Calculated properties

Hf2ON2 (space group P1) | DFT (r2SCAN) | electron mass (at 8° from [011]): 0.60 m_e | electron mass (at 7° from [101]): 0.70 m_e | electron mass (at 10° from [110]): 0.83 m_e
BiSeCl (space group Pnma) | r²SCAN+rVV10 | electron mass (along b): 0.27 m_e | electron mass (along a): 0.68 m_e | electron mass (along c): 1.8 m_e